Compound & Space group & Case & Theory & Result \\
\hline
In3Ga2PSb4 & R3m & - & DFT-HSE06 & electronic DOS in a window of about ±0.2 eV centered on the Fermi energy 0.043 states/eV per atom \\
SrPuO4 & R-3m & neutral O vacancy (10-fold site), 24-atom cell & DFT-r2SCAN & total spin moment per cell 10 Bohr magnetons; maximum local spin moment 3.259 Bohr magnetons \\